Ga4Pt3IrLa2 (P-4m2)
functional: PBEsol
average DOS within approximately ±0.4 eV of the Fermi level: 0.568 states/eV per atom